| compound | symmetry | system | functional | volume [Å³ per atom] |
|---|---|---|---|---|
| Hf2CN4 | P-3m1 | -1% uniaxial strain along [0001] | hybrid DFT (HSE06) | 12.1 |
| AsZr2 | I4/mmm | -1% [001] uniaxial strain | DFT (PBEsol) | 19.0 |
| BiCdIO2 | I4mm | - | MACE-MPA-0 (machine-learned potential) | 21.5 |
| AlIn3NP3 | Cm | - | DFT (PBEsol) | 21.0 |
| AgCu | R-3m | - | DFT (r2SCAN) | 14.5 |
| In6P5Sb | C222 | - | DFT (PBEsol) | 26.8 |
| Rb4KH5 | R-3m | -3% biaxial strain in the (0001) plane | DFT-LDA | 22.7 |
| MgZr3 | I4/mmm | ε_biax = +0.75% in the (001) plane | EAM (force field) | 22.6 |
| chalcopyrite AsGa2Sb | - | - | DFT (PBEsol) | 25.4 |
| Hg4MgSTe4 | I-4m2 | ε_biax = +1.5% in the (001) plane | N12 | 33.1 |
| Mg5OSe4 | Immm | - | MACE-MPA-0 (machine-learned potential) | 18.6 |
| BaFMgP | P4/nmm | - | DFT-LDA | 20.9 |
| AlN7Sc6 | Immm | - | PET-OMAD-S (machine-learned potential) | 10.8 |
| CuTe4Zn3 | P-43m | ε_biax = +1% in the (110) plane | DFT (PBEsol) | 27.1 |
| HfN2STi | I4mm | ε_biax = -1% in the (001) plane | hybrid DFT (HSE06) | 18.0 |
| InSTl | Cmcm | ε_biax = -1.6% in the (001) plane | hybrid DFT (HSE06) | 28.2 |